Calculated properties

r2SCAN+rVV10 run on rhombohedral InF₃(011̄2) on top of hexagonal MoSe₂(0001) finished: work of separation = 0.254 J m⁻², shortest film–substrate distance = 2.99 Å, interface dipole barrier = 0.194 eV
r2SCAN+rVV10 with HSE06 band edges run on Immm CsS(011) on Fd-3m Ge(110) finished: valence band offset (CsS relative to Ge) = -0.906 eV, conduction band offset (CsS relative to Ge) = 1.13 eV
HSE06+SOC run on In0.0625Al0.9375As0.3125P0.6875/GaP on Al0.5625Ga0.4375P(110) finished: conduction band offset (GaP relative to In₀.₀₆₂₅Al₀.₉₃₇₅As₀.₃₁₂₅P₀.₆₈₇₅) = 0.593 eV, valence band offset (In₀.₀₆₂₅Al₀.₉₃₇₅As₀.₃₁₂₅P₀.₆₈₇₅ relative to GaP) = -0.216 eV, calculated band gap of In₀.₀₆₂₅Al₀.₉₃₇₅As₀.₃₁₂₅P₀.₆₈₇₅ = 1.83 eV, calculated band gap of GaP = 2.21 eV
r2SCAN+rVV10 with HSE06 band edges run on hexagonal LaSeF(0001) with a tetragonal In(101) overlayer (remark: this method failed a lab check: a barrier's change between two metals on one substrate) finished: Schottky barrier Φ_n = 0.0947 eV, Schottky barrier Φ_p = 2.35 eV